Relaxed structures from a DFT study of a Ga vacancy near the interface of Al2O3 on In0.5Ga0.5As(110)

They can include metastable forms and reference structures, such as a clean host or a free molecule. Learned potentials proposed many of the starting structures, and made any amorphous part.

A periodic cell (Al60As54Ga29H4In24O90, charge +1), relaxed in HSE06:
261
Lattice="11.849 0 0 0 12.4576 0 0.4713 -0.3127 30.4117" pbc="T T T"
As 1.679 4.11 0.196
As 1.67 8.234 0.228
As 7.381 8.258 0.211
As 1.654 12.431 0.344
As 7.829 4.119 0.44
Ga 3.119 6.178 0.52
Ga 9.083 1.89 0.697
Ga 8.918 6.442 0.668
Ga 8.963 10.022 0.767
Ga 2.795 2.078 0.916
Ga 2.766 10.307 0.872
As 7.777 12.27 1.014
H 8.636 12.279 2.266
In 0.262 4.105 2.4
In 6.153 4.146 2.514
In 0.312 8.21 2.465
In 6.085 8.212 2.488
In 0.202 12.357 2.527
As 4.487 6.152 2.602
As 10.483 6.183 2.562
As 10.511 2.018 2.698
As 4.508 2.096 2.676
As 10.488 10.236 2.683
As 4.456 10.27 2.659
In 5.899 12.394 2.923
As 1.757 4.09 4.608
As 7.706 4.091 4.633
Ga 9.076 6.172 4.619
As 1.809 8.208 4.631
As 7.677 8.227 4.592
Ga 3.141 2.023 4.75
Ga 9.01 1.985 4.719
Ga 3.186 6.128 4.679
Ga 3.121 10.316 4.733
Ga 9.003 10.315 4.677
As 1.75 12.399 4.666
As 7.606 12.381 4.987
In 6.071 8.234 6.649
In 6.105 4.038 6.703
In 0.211 4.17 6.697
As 4.533 6.129 6.747
As 10.419 6.19 6.703
In 0.191 8.23 6.661
As 4.544 10.344 6.746
As 10.439 10.343 6.699
In 0.191 -0.025 6.769
As 4.555 1.942 6.803
As 10.448 2.09 6.788
In 6.207 12.352 7.348
As 1.818 -0.066 8.787
As 8.977 1.951 8.797
Ga 3.145 2.058 8.823
As 1.769 4.114 8.78
As 7.743 4.09 8.804
Ga 9.131 6.145 8.807
Ga 3.136 6.171 8.775
As 7.637 8.136 8.772
As 1.736 8.223 8.758
Ga 9.296 9.881 8.764
Ga 3.138 10.255 8.756
In 6.163 -0.083 10.336
In 0.18 -0.021 10.802
As 10.432 2.1 10.817
As 4.52 6.135 10.806
As 4.532 10.329 10.764
As 10.399 10.359 10.842
As 4.522 1.948 10.865
In 6.08 4.035 10.893
In 0.218 4.16 10.87
As 10.428 6.194 10.906
In 6.064 8.231 10.888
In 0.187 8.26 10.859
As 7.546 -0.016 12.681
Ga 3.194 10.344 12.82
Ga 8.893 10.369 12.826
As 1.756 -0.082 12.901
Ga 8.967 2.003 12.889
As 1.812 4.071 12.935
Ga 3.152 6.158 12.86
As 1.806 8.261 12.89
Ga 3.171 1.973 12.979
As 7.636 4.105 12.984
Ga 9.026 6.167 12.971
As 7.642 8.222 12.953
As 10.276 10.3 14.818
As 4.608 10.4 14.822
In 11.863 -0.107 14.86
As 10.451 2.045 14.897
In 11.968 8.341 14.907
In 12.053 4.09 15.003
As 4.402 6.162 14.976
As 10.466 6.178 14.993
In 6.016 8.218 15.033
In 6.275 0.002 15.1
As 4.474 1.989 15.12
In 6.012 4.078 15.083
Ga 2.613 6.458 16.68
Ga 3.068 10.346 16.704
As 1.632 -0.08 16.894
As 7.908 3.859 16.942
Ga 8.928 10.268 16.896
Ga 2.813 2.04 17.009
Ga 9.02 6.044 17.001
As 1.415 8.525 17.102
Ga 9.556 1.809 17.238
As 7.575 8.085 17.158
As 7.792 -0.006 17.285
As 1.483 4.258 17.294
H 4.036 10.475 17.952
H 7.117 3.983 18.225
O 3.562 6.632 18.33
O 10.307 9.991 18.28
O 10.779 2.802 18.42
O 9.945 5.542 18.839
O 3.377 1.458 18.889
O 10.426 0.471 19.036
O 4.967 4.061 19.14
Al 11.296 4.415 19.068
Al 10.954 11.34 19.209
Al 2.079 0.14 19.275
Al 3.783 5.284 19.408
Al 3.837 7.848 19.573
Al 7.017 8.448 19.611
O 5.139 9.027 19.566
Al 9.714 9.104 19.718
O 8.025 9.879 19.678
O 0.769 11.18 19.712
Al 11.13 1.808 19.944
O 8.736 7.661 19.86
Al 4.001 2.681 19.992
O 6.249 11.576 20.053
O 2.759 4.086 20.225
Al 8.975 6.027 20.244
O 3.175 11.268 20.223
O 1.076 1.357 20.256
O 2.267 8.363 20.334
Al 4.837 10.618 20.315
O 5.915 2.296 20.42
Al 6.218 4.013 20.406
O 0.689 5.7 20.411
O 7.326 5.38 20.529
O 4.503 6.505 20.518
Al 1.857 10.104 20.522
O 10.893 3.594 20.709
O 11.26 8.535 20.66
Al 6.291 0.673 20.772
O 10.046 10.73 20.762
Al 8.073 11.19 20.776
Al 0.761 7.39 20.897
O 8.022 0.517 21.112
O 6.672 7.948 21.383
Al 1.64 4.617 21.486
Al 5.913 6.323 21.604
O 10.642 1.191 21.684
O 3.518 2.141 21.671
Al 1.824 1.786 21.784
O 5.42 4.506 21.916
O 9.804 5.926 21.86
Al 11.155 9.939 21.973
O 5.208 0.407 22.078
O 1.164 9.959 22.142
O 4.954 10.188 22.091
Al 8.988 1.401 22.235
Al 10.185 4.191 22.229
O 7.729 10.479 22.401
O 1.106 3.202 22.506
Al 6.424 9.253 22.544
O 8.719 3.133 22.61
O 2.596 5.437 22.716
O 0.543 7.076 22.707
O 1.386 0.505 22.955
Al 4.79 1.966 22.997
Al 10.604 7.144 22.999
Al 11.439 0.417 23.053
O 5.168 6.591 23.17
O 10.401 8.873 23.183
Al 4.729 11.599 23.235
Al 4.293 5.028 23.335
O 11.015 11.235 23.292
O 8.914 0.431 23.715
O 11.104 4.384 23.71
Al 1.933 9.662 23.711
O 2.859 8.179 23.824
O 6.418 1.958 23.892
Al 1.935 6.617 23.913
O 4.247 3.414 24.041
Al 7.926 11.383 23.958
Al 7.569 3.287 24.117
O 3.177 10.891 24.127
O 4.058 0.731 24.159
O 6.106 8.729 24.175
O 6.225 11.681 24.189
Al 0.436 2.993 24.287
O 11.154 1.555 24.363
Al 4.495 7.647 24.396
Al 2.315 0.57 24.48
O 10.094 6.705 24.618
Al 10.693 10.038 24.598
O 6.908 4.74 24.665
O 3.566 6.026 24.904
O 0.669 9.685 24.911
O 2.031 2.241 24.957
O 8.846 10.275 24.958
Al 9.485 1.273 25.228
Al 5.968 0.658 25.275
Al 11.204 5.335 25.253
O 8.793 2.905 25.355
O 0.876 6.395 25.387
Al 3.668 2.788 25.574
O 12.056 3.838 25.845
Al 6.525 8.499 25.892
O 2.024 -0.198 26.031
O 7.688 0.455 25.958
Al 3.295 11.03 25.964
O 7.498 7.005 26.073
O 4.791 8.171 26.114
Al 9.247 7.029 26.152
O 4.981 1.798 26.341
Al 6.824 5.301 26.293
O 4.9 11.471 26.305
O 10.75 10.317 26.377
Al 3.752 5.613 26.635
O 2.964 3.987 26.731
O 10.174 5.648 26.756
O 2.494 9.716 26.819
Al 0.63 9.947 26.769
Al 8.958 10.095 26.783
O 10.063 1.401 26.881
O 7.11 9.812 26.911
O 5.341 5.437 27.071
Al 1.153 6.813 27.136
Al 8.953 3.036 27.156
Al 1.29 3.663 27.229
O 9.427 8.367 27.282
O 2.87 6.964 27.429
O 7.697 4.29 27.493
Al 3.711 8.566 27.502
O 12.13 8.274 27.59
Al 7.89 0.327 27.721
Al 5.73 10.727 27.679
Al 1.731 0.328 27.798
O 0.911 1.98 27.823
O 0.721 5.259 27.944
O 0.476 11.467 27.965
O 9.045 11.456 27.99
Al 4.929 1.199 28.085
Al 11.052 1.849 28.248
O 6.255 -0.134 28.296
O 3.357 0.55 28.252
O 8.023 1.971 28.279
O 10.374 3.5 28.308
Al 10.834 5.201 28.337
O 4.717 9.572 28.467
Al 10.639 8.251 28.619
Al 10.698 11.476 28.783
Al 6.934 3.294 28.863
O 5.414 2.547 29.038
O 10.499 6.596 29.346
O 10.663 0.703 29.516
O 10.562 9.81 29.5
H 4.661 5.867 29.778

A periodic cell (Al60As54Ga29H4In24O90, net moment 1 μB), relaxed in HSE06:
261
Lattice="11.849 0 0 0 12.4576 0 0.4713 -0.3127 30.4117" pbc="T T T"
As 1.692 4.109 0.176
As 1.665 8.226 0.217
As 7.392 8.257 0.207
As 1.661 12.431 0.325
As 7.823 4.125 0.443
Ga 3.129 6.179 0.511
Ga 9.092 1.897 0.678
Ga 8.917 6.437 0.68
Ga 8.966 10.025 0.766
Ga 2.804 2.077 0.911
Ga 2.764 10.3 0.858
As 7.779 12.273 0.979
H 8.636 12.3 2.232
In 0.273 4.101 2.387
In 6.154 4.142 2.533
In 0.308 8.2 2.464
In 6.087 8.205 2.484
In 0.205 12.355 2.515
As 4.487 6.148 2.598
As 10.48 6.172 2.569
As 4.45 10.256 2.642
As 10.52 2.018 2.653
As 4.515 2.084 2.666
As 10.491 10.23 2.676
In 5.903 12.374 2.9
As 1.763 4.082 4.595
As 7.712 4.065 4.642
Ga 9.063 6.156 4.638
As 1.797 8.191 4.632
As 7.67 8.217 4.592
As 1.758 12.379 4.647
Ga 3.141 2.01 4.742
Ga 9.076 1.976 4.711
Ga 3.183 6.115 4.679
Ga 3.114 10.296 4.721
Ga 8.998 10.308 4.675
As 7.62 12.383 4.932
In 0.146 4.053 6.644
In 0.151 0.032 6.715
In 6.111 4.004 6.728
As 10.423 6.152 6.709
In 0.173 8.213 6.666
In 6.054 8.216 6.652
As 4.525 10.327 6.738
As 10.447 10.34 6.683
As 4.546 1.916 6.804
As 10.348 2.039 6.813
As 4.526 6.102 6.753
In 6.227 12.312 7.288
As 1.723 4.106 8.747
Ga 9.253 9.908 8.731
As 1.769 -0.05 8.764
Ga 3.117 2.06 8.822
Ga 9.11 6.114 8.804
Ga 3.096 6.166 8.768
As 7.629 8.124 8.768
As 1.731 8.245 8.759
Ga 3.133 10.294 8.77
As 7.678 4.085 8.886
As 8.737 1.88 9.134
In 6.296 0.083 10.301
As 4.583 10.451 10.746
In 11.988 0.003 10.795
As 4.47 6.196 10.815
In 12.006 8.279 10.845
As 10.358 10.376 10.825
As 4.503 1.983 10.866
In 6.019 4.101 10.935
In 0.189 4.153 10.854
As 10.412 6.2 10.906
In 6.031 8.29 10.867
As 10.378 2.111 10.952
As 7.526 -0.001 12.743
Ga 3.212 10.375 12.786
Ga 8.873 10.383 12.829
As 1.743 -0.068 12.888
As 1.79 4.086 12.928
Ga 3.111 6.19 12.86
As 7.621 8.233 12.94
As 1.787 8.304 12.88
Ga 3.155 1.988 12.972
Ga 8.954 2.006 12.995
As 7.611 4.114 13.016
Ga 9.004 6.173 12.969
In 11.859 -0.103 14.85
As 10.265 10.308 14.82
As 4.588 10.409 14.827
In 11.963 8.358 14.906
As 10.453 2.049 14.976
In 12.047 4.101 15.008
As 4.38 6.18 14.973
As 10.46 6.191 14.989
In 6.004 8.23 15.024
In 6.255 0.008 15.134
As 4.462 2.005 15.124
In 5.997 4.1 15.111
Ga 2.606 6.47 16.679
Ga 3.054 10.344 16.709
As 1.62 -0.078 16.901
Ga 8.918 10.273 16.894
Ga 2.806 2.042 17.003
As 7.904 3.85 16.967
Ga 9.015 6.038 16.991
As 1.399 8.527 17.114
As 7.57 8.081 17.155
As 7.775 -0.013 17.32
Ga 9.572 1.772 17.288
As 1.484 4.267 17.303
H 4.023 10.47 17.961
H 7.138 4.019 18.263
O 3.562 6.636 18.328
O 10.307 9.993 18.278
O 10.785 2.808 18.448
O 3.381 1.455 18.893
O 9.952 5.54 18.852
O 10.439 0.479 19.027
O 4.96 4.061 19.137
Al 11.307 4.422 19.077
Al 10.96 11.342 19.2
Al 2.085 0.141 19.273
Al 3.771 5.281 19.401
Al 3.841 7.846 19.571
Al 7.021 8.444 19.605
O 5.142 9.024 19.567
Al 9.718 9.105 19.713
O 8.027 9.875 19.678
O 0.77 11.181 19.719
O 8.743 7.661 19.868
Al 11.146 1.813 19.952
Al 4.002 2.681 19.99
O 6.251 11.57 20.057
O 2.757 4.081 20.23
Al 8.979 6.027 20.248
O 3.178 11.27 20.229
O 1.085 1.355 20.264
O 2.274 8.364 20.338
Al 4.838 10.614 20.313
O 5.919 2.297 20.412
Al 6.218 4.015 20.394
O 0.699 5.706 20.415
O 7.326 5.383 20.533
O 4.5 6.499 20.516
Al 1.861 10.104 20.52
O 10.921 3.601 20.729
O 11.267 8.539 20.658
Al 6.295 0.674 20.761
O 10.05 10.734 20.757
Al 8.074 11.19 20.769
Al 0.769 7.395 20.898
O 8.026 0.517 21.106
O 6.672 7.946 21.38
Al 1.639 4.614 21.49
Al 5.914 6.319 21.598
O 10.648 1.187 21.681
O 3.527 2.14 21.672
Al 1.836 1.783 21.79
O 5.421 4.5 21.91
O 9.807 5.927 21.868
Al 11.161 9.941 21.967
O 5.22 0.409 22.075
O 1.17 9.958 22.142
O 4.958 10.187 22.09
Al 8.994 1.4 22.229
Al 10.195 4.193 22.237
O 7.735 10.477 22.395
O 1.118 3.198 22.516
Al 6.429 9.251 22.539
O 8.729 3.131 22.608
O 2.598 5.434 22.717
O 0.55 7.078 22.708
O 1.394 0.501 22.957
Al 4.8 1.965 22.996
Al 10.612 7.144 23.002
Al 11.448 0.416 23.051
O 5.174 6.585 23.167
O 10.407 8.873 23.177
Al 4.737 11.6 23.231
Al 4.297 5.023 23.329
O 11.021 11.235 23.287
O 8.922 0.428 23.707
O 11.115 4.383 23.717
Al 1.943 9.661 23.708
O 2.869 8.177 23.821
O 6.428 1.957 23.888
Al 1.943 6.616 23.914
O 4.256 3.412 24.041
Al 7.935 11.379 23.952
Al 7.578 3.285 24.112
O 3.185 10.891 24.126
O 4.067 0.728 24.154
O 6.114 8.724 24.17
O 6.235 11.679 24.181
Al 0.448 2.989 24.293
O 11.16 1.554 24.359
Al 4.503 7.642 24.394
Al 2.325 0.562 24.482
O 10.109 6.706 24.622
Al 10.702 10.035 24.592
O 6.921 4.741 24.657
O 3.572 6.023 24.901
O 0.678 9.681 24.905
O 2.043 2.234 24.955
O 8.853 10.272 24.951
Al 9.488 1.27 25.223
Al 5.979 0.652 25.272
O 8.801 2.904 25.35
Al 11.218 5.331 25.259
O 0.887 6.393 25.389
Al 3.677 2.783 25.574
O 12.074 3.835 25.85
Al 6.534 8.494 25.888
O 2.034 -0.203 26.034
O 7.701 0.452 25.951
Al 3.307 11.028 25.966
O 7.51 7.001 26.067
O 4.802 8.164 26.111
Al 9.259 7.024 26.155
O 4.996 1.796 26.333
Al 6.836 5.297 26.287
O 4.916 11.467 26.294
O 10.758 10.309 26.367
Al 3.761 5.608 26.632
O 2.974 3.982 26.73
O 10.183 5.64 26.755
O 2.506 9.707 26.811
Al 0.639 9.94 26.764
Al 8.969 10.089 26.778
O 10.07 1.399 26.871
O 7.121 9.808 26.903
O 5.352 5.433 27.058
Al 1.163 6.81 27.14
Al 8.965 3.035 27.152
Al 1.304 3.658 27.244
O 9.437 8.363 27.28
O 2.881 6.959 27.425
O 7.711 4.29 27.486
Al 3.721 8.561 27.501
O 12.137 8.271 27.583
Al 7.908 0.327 27.716
Al 5.744 10.726 27.672
Al 1.745 0.313 27.817
O 0.926 1.968 27.816
O 0.729 5.257 27.944
O 0.489 11.448 27.955
O 9.057 11.451 27.977
Al 4.947 1.199 28.079
O 3.38 0.539 28.233
Al 11.066 1.839 28.236
O 6.271 -0.136 28.285
O 8.033 1.972 28.271
O 10.389 3.493 28.3
Al 10.842 5.196 28.341
O 4.73 9.571 28.456
Al 10.648 8.245 28.622
Al 10.711 11.466 28.777
Al 6.948 3.298 28.866
O 5.427 2.551 29.023
O 10.508 6.592 29.342
O 10.682 0.688 29.49
O 10.573 9.805 29.491
H 4.67 5.88 29.767

A periodic cell (Al60As54Ga29H4In24O90, charge -1), relaxed in HSE06:
261
Lattice="11.849 0 0 0 12.4576 0 0.4713 -0.3127 30.4117" pbc="T T T"
As 1.672 4.138 0.155
As 1.641 8.238 0.204
As 7.375 8.263 0.208
As 1.652 12.451 0.311
As 7.814 4.138 0.446
Ga 3.116 6.2 0.502
Ga 9.082 1.906 0.663
Ga 8.906 6.448 0.691
Ga 8.965 10.025 0.75
Ga 2.741 10.308 0.844
As 7.757 12.276 0.841
Ga 2.781 2.107 0.894
H 8.579 12.301 2.118
In 0.255 4.132 2.374
In 6.129 4.168 2.535
In 0.295 8.215 2.464
In 6.068 8.223 2.498
In 0.194 12.37 2.505
As 10.518 2.038 2.616
As 4.481 2.114 2.647
As 4.454 6.17 2.598
As 10.456 6.197 2.58
As 4.413 10.272 2.632
As 10.479 10.247 2.659
In 5.873 12.396 2.744
As 1.7 4.107 4.605
As 7.696 4.089 4.626
As 1.763 8.208 4.647
As 7.642 8.25 4.605
As 1.71 -0.046 4.66
As 7.628 -0.037 4.694
Ga 3.089 2.045 4.727
Ga 9.115 2.016 4.698
Ga 3.152 6.12 4.688
Ga 9.041 6.184 4.668
Ga 3.067 10.315 4.721
Ga 9.006 10.332 4.681
In 11.878 0.07 6.698
In 11.889 3.989 6.655
As 10.402 6.176 6.73
In 6.047 8.23 6.7
In 0.106 8.268 6.675
As 4.475 10.34 6.735
As 10.375 10.364 6.732
As 4.493 2.009 6.78
In 6.174 4.031 6.775
As 4.508 6.118 6.763
In 6.142 -0.07 6.88
As 10.165 2.057 6.899
As 1.664 -0.011 8.768
As 7.823 0.121 8.846
Ga 3.067 2.052 8.826
As 1.643 4.092 8.772
Ga 3.045 6.136 8.765
Ga 9.027 6.155 8.811
As 7.638 8.242 8.774
As 1.7 8.257 8.755
Ga 3.051 10.339 8.757
Ga 8.918 10.384 8.767
As 7.816 4.011 8.854
As 10.12 2.117 10.683
In 6.108 -0.049 10.793
In 11.843 0.08 10.801
In 6.102 4.066 10.849
As 4.467 6.157 10.789
In 6.029 8.248 10.832
In 11.96 8.31 10.843
As 4.46 10.353 10.781
As 10.335 10.38 10.816
As 4.461 2.017 10.893
In 11.886 4.024 10.881
As 10.399 6.211 10.89
Ga 3.096 6.168 12.84
Ga 3.121 10.359 12.827
Ga 8.895 10.398 12.83
As 1.684 -0.044 12.864
Ga 9.017 2.058 12.879
As 1.736 4.098 12.916
Ga 8.974 6.194 12.927
As 1.749 8.278 12.882
As 7.589 8.262 12.941
As 7.565 0.029 12.989
Ga 3.099 2.007 12.981
As 7.591 4.128 13.007
In 11.836 -0.09 14.85
As 10.259 10.306 14.845
As 10.445 2.073 14.927
In 11.94 8.339 14.916
As 4.543 10.429 14.854
In 12.034 4.117 15.012
As 4.345 6.186 14.971
As 10.422 6.191 14.973
In 5.97 8.245 15.015
As 4.428 2.005 15.138
In 5.955 4.104 15.07
In 6.235 0.013 15.278
Ga 2.584 6.467 16.694
Ga 3.004 10.319 16.728
As 1.586 -0.084 16.92
As 7.86 3.894 16.938
Ga 8.93 10.294 16.92
Ga 2.784 2.031 17.01
Ga 8.992 6.069 16.97
As 1.355 8.5 17.138
Ga 9.489 1.864 17.186
As 7.549 8.106 17.156
As 1.461 4.257 17.322
As 7.803 0.014 17.431
H 3.96 10.425 17.995
H 7.131 3.997 18.261
O 3.568 6.632 18.331
O 10.322 9.968 18.298
O 10.725 2.761 18.426
O 9.94 5.52 18.839
O 3.385 1.446 18.899
Al 11.264 4.365 19.019
O 10.439 0.427 19.106
O 4.968 4.055 19.142
Al 10.985 11.311 19.218
Al 2.09 0.134 19.282
Al 3.775 5.275 19.401
Al 3.855 7.841 19.573
Al 7.033 8.435 19.61
O 5.155 9.02 19.582
Al 9.73 9.088 19.734
O 8.041 9.861 19.696
O 0.795 11.159 19.736
Al 11.136 1.784 19.946
O 8.753 7.645 19.87
Al 4.01 2.672 19.993
O 6.264 11.557 20.074
O 2.774 4.07 20.238
Al 8.993 6.012 20.246
O 1.088 1.349 20.267
Al 4.852 10.607 20.332
O 3.199 11.276 20.257
O 5.928 2.291 20.42
Al 6.225 4.009 20.398
O 2.302 8.368 20.357
O 7.338 5.373 20.54
O 0.747 5.725 20.452
O 4.515 6.49 20.516
Al 1.892 10.103 20.544
O 10.928 3.593 20.7
O 11.279 8.52 20.685
Al 6.312 0.666 20.762
O 10.062 10.705 20.78
Al 8.1 11.188 20.77
Al 0.8 7.399 20.923
O 8.037 0.512 21.127
O 6.687 7.938 21.388
Al 1.661 4.615 21.496
Al 5.926 6.313 21.601
O 10.664 1.205 21.708
O 3.535 2.13 21.678
Al 1.84 1.781 21.789
O 5.435 4.495 21.919
O 9.83 5.917 21.866
Al 11.178 9.928 21.982
O 5.236 0.405 22.08
O 4.973 10.179 22.108
Al 9.006 1.401 22.239
Al 10.224 4.183 22.225
O 1.188 9.948 22.159
O 7.751 10.473 22.401
O 1.127 3.197 22.517
Al 6.448 9.245 22.545
O 8.746 3.135 22.609
O 2.617 5.425 22.736
O 0.572 7.088 22.736
O 1.406 0.499 22.964
Al 4.813 1.961 22.995
Al 10.631 7.139 23.002
Al 11.459 0.414 23.064
O 5.188 6.583 23.171
O 10.419 8.867 23.194
Al 4.754 11.599 23.24
Al 4.316 5.019 23.34
O 11.038 11.23 23.297
O 8.939 0.427 23.717
O 11.13 4.373 23.718
Al 1.962 9.655 23.724
O 2.89 8.174 23.837
O 6.446 1.959 23.887
Al 1.961 6.612 23.925
O 4.273 3.406 24.046
Al 7.953 11.377 23.951
Al 7.595 3.29 24.111
O 3.2 10.891 24.136
O 4.083 0.725 24.159
O 6.134 8.719 24.178
O 6.255 11.682 24.188
Al 0.465 2.984 24.298
O 11.179 1.548 24.377
Al 4.524 7.638 24.404
Al 2.34 0.557 24.487
O 10.123 6.694 24.621
Al 10.717 10.031 24.6
O 6.928 4.74 24.659
O 3.596 6.019 24.913
O 0.694 9.678 24.916
O 2.06 2.231 24.956
O 8.866 10.272 24.956
Al 9.501 1.272 25.23
Al 6.002 0.66 25.271
Al 11.235 5.325 25.262
O 8.817 2.908 25.351
O 0.905 6.387 25.397
Al 3.69 2.78 25.578
O 12.094 3.832 25.856
Al 6.552 8.492 25.896
O 2.047 -0.203 26.041
O 7.717 0.463 25.957
Al 3.32 11.031 25.978
O 7.525 6.998 26.069
O 4.821 8.162 26.12
Al 9.275 7.017 26.154
O 5.014 1.796 26.332
Al 6.85 5.296 26.29
O 4.933 11.46 26.297
O 10.772 10.306 26.371
Al 3.778 5.604 26.644
O 2.99 3.98 26.736
O 10.197 5.634 26.757
O 2.522 9.706 26.819
Al 0.653 9.939 26.771
Al 8.985 10.088 26.781
O 10.082 1.407 26.876
O 7.137 9.806 26.91
O 5.37 5.43 27.069
Al 1.179 6.81 27.145
Al 8.981 3.038 27.156
Al 1.32 3.66 27.258
O 9.451 8.359 27.275
O 2.897 6.958 27.429
O 7.728 4.293 27.485
Al 3.737 8.56 27.51
O 12.149 8.269 27.58
Al 7.925 0.332 27.722
Al 5.761 10.725 27.677
Al 1.759 0.307 27.838
O 0.944 1.965 27.818
O 0.74 5.262 27.947
O 0.5 11.443 27.956
O 9.075 11.455 27.968
Al 4.965 1.2 28.078
O 3.402 0.533 28.226
Al 11.085 1.843 28.238
O 6.287 -0.134 28.285
O 8.044 1.978 28.273
O 10.405 3.495 28.305
Al 10.853 5.199 28.348
O 4.747 9.572 28.462
Al 10.662 8.243 28.619
Al 10.723 11.467 28.781
Al 6.96 3.305 28.867
O 5.438 2.557 29.016
O 10.512 6.596 29.34
O 10.702 0.69 29.486
O 10.582 9.802 29.48
H 4.662 5.905 29.762
